Calculations on NbCrSi (niobium chromium silicide) (P6̄2m) with PBE yield a density of states within about 0.2 eV of the Fermi energy of 0.538 states/eV per atom. Calculations on Fe2O3 (R-3c) with PBE yield a density of states within about 0.2 eV of the Fermi energy of 0.784 states/eV per atom, an electron spin polarization in an energy window around EF of -99.32 % and a largest local spin magnetic moment μ_spin of 0.863 Bohr magnetons. When Fe2O3 (hematite, R-3c) is measured, the ordered moment is 4.9 μB (for Fe, bulk).